crystal; symmetry; case; theory; remark; surface energy [J/m²]
(10-12) Sc2Al surface; P63/mmc, no. 194; -; r2SCAN; -; 1.44
Cu4SnP10; R3m; (11-20) surface; r2SCAN; -; 0.87
(001) Ca2HgAs2 surface; Cmc21, no. 36; -; r2SCAN+rVV10; may be polar; 0.81
(111) antifluorite lithium sulfide surface; Fm-3m, no. 225; -; r2SCAN; -; 0.39
CdAlSbTe; R3m; (11-20) surface; r2SCAN+rVV10; -; 0.53
(01-12) LiSr3RuO6 surface; R-3c, no. 167; -; r2SCAN; -; 1.07
(10-12) CaCuSb surface; P63/mmc, no. 194; -; r2SCAN+rVV10; -; 0.93
(11-21) CaNi5 surface; P6/mmm, no. 191; -; r2SCAN; -; 1.78
(13-1) CdSbAs surface; C2, no. 5; -; r2SCAN+rVV10; -; 0.58
(111) ordered Sn0.75Ge0.25 surface; P-4m2, no. 115; -; r2SCAN; -; 0.72
(0001) dinickel germanide surface; P63/mmc, no. 194; without spin polarization; r2SCAN; -; 1.47
TlSc4S3; P63/mmc; (10-12) surface; r2SCAN; -; 0.97
(10-10) hexagonal lithium phosphide surface; -; -; r2SCAN; -; 0.55
(213) Cu4ZrSe4 surface; I-42m, no. 121; -; r2SCAN; may be polar; 0.56
CaAgF5; P-1; (10-2) surface; r2SCAN; may be polar; 0.40
Mg2ZnP2; P3m1; (10-11) surface; r2SCAN+rVV10; -; 0.73
Zr2NiAl3; R-3m; (01-15) surface; r2SCAN; -; 2.02
(10-10) GaSiO3 surface; P-31m, no. 162; -; r2SCAN+rVV10; -; 1.54
TeBr; C2/m; (001) surface; r2SCAN+rVV10; -; 0.14
(01-12) ferroelectric lithium tantalate surface; R3c, no. 161; -; r2SCAN; -; 1.07
(102) BaAu surface; Pnma, no. 62; -; r2SCAN; -; 0.46
(114) TaCo2Al5 surface; I4/mmm, no. 139; without spin polarization; r2SCAN; -; 2.03
(001) Sc4AuCd3 surface; P4/mmm, no. 123; -; r2SCAN; -; 1.28
ScAlCO; P63mc; (21-30) surface; r2SCAN; -; 1.98
(10-14) LaMg2Ni9 surface; R-3m, no. 166; -; r2SCAN; -; 1.78
(110) In2GeTe surface; I-42d, no. 122; -; r2SCAN; -; 0.45
(231) Fe4Ni surface; I4/m, no. 87; -; r2SCAN; -; 2.58
Sc2Ni2Pb; Cmmm; (101) surface, no spin; r2SCAN; -; 1.21
jervisite (NaScSi2O6); -; (22-1) face; r2SCAN; -; 1.21
(0001) Hf6RuGa2 surface; P-62m, no. 189; -; r2SCAN; -; 1.95
LiBa2Fe2N3; C2/c; (131) surface; r2SCAN; -; 0.82
PrMnRhSi2; I-4m2; (104) surface; r2SCAN; -; 1.59